DFT results

Compound  Symmetry  Case  Theory  Result
Mg2YAu  Cmcm  (100) surface, 10.9 Å film  BEEF-vdW  density of states within about 0.2 eV of the Fermi level 0.722 states/eV per atom
CaPtGa2  Cmcm  (001) slab, t_film = 6.9 Å  DFT (r2SCAN)  density of states within about 0.2 eV of the Fermi level 0.404 states/eV per atom
Fe2PtPd  P4/mmm  -  DFT (r2SCAN)  density of states within about 0.2 eV of the Fermi level 0.565 states/eV per atom; spin polarisation near the Fermi level -53.55 %; largest spin moment on one atom 3.187 μB
LaScNi2Si2  P-3m1  -  hybrid DFT (HSE06)  density of states within about 0.2 eV of the Fermi level 0.311 states/eV per atom
CaVGe3  P63/mmc  (10-10) surface, 10.6 Å film  DFT (r2SCAN)  density of states within about 0.2 eV of the Fermi level 0.297 states/eV per atom
MgY5Sc4  P4/mmm  (101) surface, 10.2 Å film  hybrid DFT (HSE06)  density of states within about 0.2 eV of the Fermi level 1.138 states/eV per atom
Ir4PtAl5  P4/mmm  (110) slab, t_film = 4.1 Å  DFT (LDA)  density of states within about 0.2 eV of the Fermi level 0.603 states/eV per atom
rock-salt thulium arsenide  Fm-3m  -  DFT-PBEsol  density of states within about 0.2 eV of the Fermi level 4.785 states/eV per atom; mean Fermi velocity 0.789 10⁵ m/s; spin polarisation near the Fermi level -89.06 %; largest spin moment on one atom 1.526 μB
RhGe4  P3_121  (10-10) slab, t_film = 14.3 Å  DFT (r2SCAN)  density of states within about 0.2 eV of the Fermi level 0.299 states/eV per atom
La2Rh2Au  Cmmm  (110) slab, t_film = 11.4 Å  WC  density of states within about 0.2 eV of the Fermi level 0.565 states/eV per atom
AgCu8  R-3  (0001) surface, 18.8 Å film  DFT (r2SCAN)  density of states within about 0.2 eV of the Fermi level 0.302 states/eV per atom
Cd5S4Se  R-3m  (11-20) surface, 5.8 Å film  DFT (r2SCAN)  density of states within about 0.2 eV of the Fermi level 0.246 states/eV per atom
Ir2Ni  I4/mmm  (001) slab, t_film = 10.8 Å  vdW-DF-cx  density of states within about 0.2 eV of the Fermi level 1.595 states/eV per atom
Ba2IrO4  I4/mmm  (001) slab, t_film = 6.6 Å  TM  density of states within about 0.2 eV of the Fermi level 0.552 states/eV per atom
Sc2PdCu2  P4/mbm  -  HSEsol  density of states within about 0.2 eV of the Fermi level 0.611 states/eV per atom
YRu2GeSi  I4mm  (100) slab, t_film = 6.2 Å  DFT (LDA)  density of states within about 0.2 eV of the Fermi level 0.716 states/eV per atom